Cu2P, (111) film, about 12 Å thick, with Ir for the outermost Cu by GGA-PBEsol -> mean distance to the closest neighbouring atom 2.311 Å, vertical height h between the lowest and highest atoms 10.65 Å, nearest-neighbour distance from a substitution site to the rest of the slab 2.272 Å
Ga4AlP5 [R3m], (11-20) surface, 5.8 Å film by r²SCAN -> mean distance to the closest neighbouring atom 2.333 Å, film thickness (nucleus to nucleus) 4.256 Å, shortest interatomic contact 2.311 Å
palladium tin silicide Pd6Sn2Si, (10-10)-oriented slab, about 12 Å thick, orientation given in the ordered crystal's axes, with nickel in place of the outermost palladium by GGA-PBEsol -> mean distance to the closest neighbouring atom 2.494 Å, vertical height h between the lowest and highest atoms 10.12 Å, nearest-neighbour distance from a substitution site to the rest of the slab 2.365 Å
CuClI(100) surface [P-1, triclinic], 12.0 Å thick film by GGA-PBEsol -> mean distance to the closest neighbouring atom 2.345 Å, film thickness (nucleus to nucleus) 10.81 Å, shortest interatomic contact 2.209 Å
intermetallic YScPt(10-10) surface [P-62m, hexagonal], 6.1 Å thick film by r²SCAN -> mean distance to the closest neighbouring atom 2.743 Å, film thickness (nucleus to nucleus) 4.928 Å, shortest interatomic contact 2.569 Å
lead tin sulfide PbSnS2 [Pmmn, orthorhombic], (010) surface, 5.8 Å thick film by GGA-PBEsol -> mean distance to the closest neighbouring atom 2.609 Å, film thickness (nucleus to nucleus) 2.827 Å, shortest interatomic contact 2.560 Å
cesium lead bromide Cs2PbBr4 [C2/m, monoclinic], (100) surface, 18.7 Å thick film by HSE -> mean distance to the closest neighbouring atom 3.211 Å, film thickness (nucleus to nucleus) 17.11 Å, shortest interatomic contact 3.014 Å
molybdenum rhenium selenide Mo2ReSe6 [Cm, monoclinic], 2D sheet, 1L by r²SCAN+D3(BJ) -> mean distance to the closest neighbouring atom 2.501 Å, vertical height h between the lowest and highest atoms 3.353 Å, unit-cell parameter a 3.296 Å, b-axis lattice constant 17.40 Å